First-principles data

Task: estimate the DFT (LDA) result for orthorhombic intermetallic YZr₃ (space group Pmm2) (remark: doubtful: the average over energy may be far from the value at the Fermi level itself, and can even change the other way).
Answer: density of states within about 0.2 eV of the Fermi energy 0.991 states/eV per atom and average electron speed at the Fermi level 2.506 10⁵ m/s

Q: What does rVV10 give for rhombohedral YbOCl (ytterbium oxychloride) (space group R-3m) (pressurized to 4 GPa)?
A: The density of states within about 0.2 eV of the Fermi energy is 3.856 states/eV per atom.

Q: What does r²SCAN+rVV10 give for orthorhombic Fe₂RuCoSr₂Si₄ (space group C222)?
A: The density of states within about 0.2 eV of the Fermi energy is 0.610 states/eV per atom.

Task: estimate the DFT (r2SCAN) result for orthorhombic intermetallic Ti₂NbSn (space group Ama2).
Answer: density of states within about 0.2 eV of the Fermi energy 1.464 states/eV per atom

Q: What does DFT (r2SCAN) give for MgZn2WAs4 (space group I-42m)?
A: The density of states within about 0.2 eV of the Fermi energy is 0.073 states/eV per atom.

Task: estimate the HISS result for trigonal Co₂Al₂Si (cobalt aluminum silicide) (space group P-3m1).
Answer: density of states within about 0.2 eV of the Fermi energy 0.388 states/eV per atom, Hill shear modulus 112.3 GPa, E_VRH 281.9 GPa, second-order elastic constant C11 340.8 GPa, second-order elastic constant C12 152.2 GPa and second-order elastic constant C13 102.0 GPa

Q: What does DFT (PBEsol) give for monoclinic intermetallic NiFe₅ (space group P2/m) (remark: doubtful)?
A: The density of states within about 0.2 eV of the Fermi energy is 1.292 states/eV per atom, the spin polarisation in the vicinity of the Fermi level is 9.90 %, the Hill shear modulus is 138.3 GPa, the E_VRH is 341.6 GPa, the maximum atom-resolved spin moment is 1.969 μ_B and the Poisson's ratio from the Hill-averaged bulk and shear moduli is 0.235.

Task: estimate the SOGGA result for C15 V₂Ta.
Answer: density of states within about 0.2 eV of the Fermi energy 1.529 states/eV per atom

Q: What does DFT (LDA) give for cubic Y₄O (yttrium oxide) (space group Pm-3m) (lattice parameters set to La₄O values)?
A: The density of states within about 0.2 eV of the Fermi energy is 1.300 states/eV per atom.

Task: estimate the TPSS result for Rh2Sn3Si (space group Fmm2).
Answer: density of states within about 0.2 eV of the Fermi energy 0.393 states/eV per atom

Task: estimate the DFT (r2SCAN) result for orthorhombic ordered W₀.₅Mo₀.₅Rh (space group Pmmm).
Answer: density of states within about 0.2 eV of the Fermi energy 0.479 states/eV per atom, isotropically averaged Drude plasma energy 7.078 eV and orientation-averaged ρλ product 7.737 10⁻¹⁶ Ω m²

Task: estimate the PBEsol+SOC result for tetragonal intermetallic Ti₃Mn₂Fe (space group P4/mmm) (biaxially strained by -3% in the (001) plane).
Answer: density of states within about 0.2 eV of the Fermi energy 0.854 states/eV per atom and maximum atom-resolved spin moment 0.027 μ_B

Task: estimate the DFT (PBEsol) result for SrIrCoB2 (space group I-4m2).
Answer: density of states within about 0.2 eV of the Fermi energy 0.232 states/eV per atom, Hill shear modulus 70.48 GPa, E_VRH 172.7 GPa, second-order elastic constant C11 268.6 GPa, second-order elastic constant C12 91.38 GPa and second-order elastic constant C13 37.64 GPa

Q: What does DFT (PBEsol) give for tetragonal intermetallic HfTiCu (space group P4/mmm) (remark: doubtful: the average over energy may be far from the value at the Fermi level itself, and can even change the other way)?
A: The density of states within about 0.2 eV of the Fermi energy is 0.571 states/eV per atom.

Q: What does HSE03 give for trigonal Ta₃MoAl₂C₂ (tantalum molybdenum aluminum carbide) (space group P3m1)?
A: The density of states within about 0.2 eV of the Fermi energy is 0.309 states/eV per atom.

Task: estimate the SG4 result for tetragonal TiMo₅Sb₂ (titanium molybdenum antimonide) (space group P-4m2) (lattice parameters set to TiV₅Sb₂ values).
Answer: density of states within about 0.2 eV of the Fermi energy 0.495 states/eV per atom

Task: estimate the DFT (PBEsol) result for hexagonal Ta₄SiC₂Sb (space group P-6m2).
Answer: density of states within about 0.2 eV of the Fermi energy 0.492 states/eV per atom, Hill shear modulus 91.64 GPa, E_VRH 241.0 GPa, second-order elastic constant C11 296.9 GPa, second-order elastic constant C12 150.2 GPa and second-order elastic constant C13 188.4 GPa

Q: What does DFT (PBEsol) give for tetragonal intermetallic CaZn₃Al (space group I4mm) (pressurized to 2 GPa)?
A: The density of states within about 0.2 eV of the Fermi energy is 0.410 states/eV per atom.

Q: What does hybrid DFT (HSE06) give for V (space group Fddd)?
A: The density of states within about 0.2 eV of the Fermi energy is 0.879 states/eV per atom and the average electron speed at the Fermi level is 5.064 10⁵ m/s.

Q: What does TPSS give for trigonal Co₂Sn₂Ge (cobalt tin germanide) (space group P-3m1)?
A: The density of states within about 0.2 eV of the Fermi energy is 0.588 states/eV per atom.

Task: estimate the DFT (r2SCAN) result for rhombohedral SnCdSeTe (space group R3m) (lattice parameters set to CdZnSeTe values) (remark: doubtful: a control may not isolate what it is meant to, or may not be quite as described).
Answer: density of states within about 0.2 eV of the Fermi energy 0.519 states/eV per atom and average electron speed at the Fermi level 5.049 10⁵ m/s

Task: estimate the rev-vdW-DF2 result for tetragonal TaTiSi (tantalum titanium silicide) (space group I4/mmm).
Answer: density of states within about 0.2 eV of the Fermi energy 0.607 states/eV per atom

Q: What does PBEsol+SOC give for orthorhombic Hf₂ZrTiN₄ (hafnium zirconium titanium nitride) (space group Pmmm)?
A: The density of states within about 0.2 eV of the Fermi energy is 0.362 states/eV per atom.

Task: estimate the PBEsol+SOC result for Ba2Bi3 (space group Immm).
Answer: density of states within about 0.2 eV of the Fermi energy 0.467 states/eV per atom

Task: estimate the DFT (r2SCAN) result for TiPd2Sb (space group P4/mmm).
Answer: density of states within about 0.2 eV of the Fermi energy 0.546 states/eV per atom, average electron speed at the Fermi level 3.411 10⁵ m/s, isotropically averaged Drude plasma energy 3.471 eV, Drude plasma frequency for light polarized in the basal plane 3.089 eV, c-axis Drude plasma frequency 4.130 eV and orientation-averaged ρλ product 17.30 10⁻¹⁶ Ω m²

Task: estimate the DFT (LDA) result for AgSn2 (space group P63/mmc) (on the lattice of AgIn2).
Answer: density of states within about 0.2 eV of the Fermi energy 0.415 states/eV per atom

Q: What does TPSS give for NbMo2 (space group Cmcm)?
A: The density of states within about 0.2 eV of the Fermi energy is 0.513 states/eV per atom.

Task: estimate the r²SCAN+SOC result for tetragonal intermetallic FeIr₂Al₃ (space group P4/mmm).
Answer: density of states within about 0.2 eV of the Fermi energy 0.328 states/eV per atom, maximum atom-resolved spin moment 0.138 μ_B and largest orbital moment magnitude on any atom 0.008 μ_B

Q: What does hybrid DFT (HSE06) give for SnSTe (space group C2/m) (+1.6% biaxial strain in the (100) plane)?
A: The density of states within about 0.2 eV of the Fermi energy is 0.098 states/eV per atom.

Q: What does DFT (LDA) give for AlY2Sc (space group P4/mmm)?
A: The density of states within about 0.2 eV of the Fermi energy is 1.239 states/eV per atom and the average electron speed at the Fermi level is 2.163 10⁵ m/s.

Task: estimate the r²SCAN+SOC result for hexagonal VNbC₂ (vanadium niobium carbide) (space group P-6m2).
Answer: density of states within about 0.2 eV of the Fermi energy 0.565 states/eV per atom and average electron speed at the Fermi level 4.533 10⁵ m/s

Task: estimate the DFT (PBEsol) result for C40 TaSi2 (space group P6422).
Answer: density of states within about 0.2 eV of the Fermi energy 0.340 states/eV per atom